## Ca2Mn3O8 (space group C2/m)
PBEsol+DMFT results
remark: not the ground state
largest lasting moment of a d shell in the paramagnet: 2.948 μB
largest instantaneous moment of a d shell: 3.142 μB

## CrRu (space group Pm-3m)
PBEsol+DMFT results
largest lasting moment of a d shell in the paramagnet: 1.469 μB
largest instantaneous moment of a d shell: 2.477 μB
mass enhancement of the quasiparticles: 2.278